Calculated properties

Q: What does r2SCAN+rVV10 give for trigonal SbP₂O₆F₂ in P3̄?
A: The C15 is -0.4 GPa.

Task: estimate the r2SCAN+rVV10 result for triclinic C₃₀H₂₂Co₂N₄O₁₀ in P1̄.
Answer: bulk modulus B 21 GPa

Task: estimate the r2SCAN meta-GGA result for tetragonal Hf₂CrNi in P4/mmm.
Answer: Hf 5d PDOS per atom integrated over occupied states 3.1, occupied Hf 5d band center relative to the Fermi level -2.36 eV, Cr 3d PDOS per atom integrated over occupied states 5.1, occupied Cr 3d band center relative to the Fermi level -1.82 eV, Ni 3d PDOS per atom integrated over occupied states 8.8 and occupied Ni 3d band center relative to the Fermi level -2.37 eV

Task: estimate the r2SCAN shifted to the HSE06 gap result for Ba(PF6)F in P-1.
Answer: static index of refraction (electronic only) 1.45, ion-clamped dielectric constant 2.11, RI at 589 nm 1.46, birefringence in the long-wavelength limit 0.027, optical birefringence at 589 nm 0.028 and Abbe number Vd 120